DFT results

- amorphous Al₂O₃ with a surface OH density of 7.2 nm⁻², C atom (bonded to 3 H and C; 2.6 Å above the adsorbate-free surface's top heavy atom) of intact adsorbed Zr(NEtMe)4, surface coverage 0.45 nm⁻²: r2SCAN on r2SCAN+rVV10 geometries (remark: one small patch, and a learned potential made the glass; the surface is metastable, as it has a lower form; at best metastable, as a reacted form is lower; a bond of the surface opens) atoms-in-molecules (AIM) charge on C in the ground state 0.03 e, Bader charge on C in the core-hole state, including the charge of the hole -1.11 e, adsorbate Bader electron gain in the core-hole state (overstates charge transfer) 0.06